adsorbed H atom on amorphous SiO2 (4.1 OH/nm²), surface coverage 0.69 /nm² | r2SCAN+rVV10 (remark: this method missed its lab check; one small patch, and a learned potential made the glass; the surface is metastable, as it has a lower form) | adsorption energy (negative if bound): -0.11 eV | adsorption energy (against half a free H2 molecule): 2.23 eV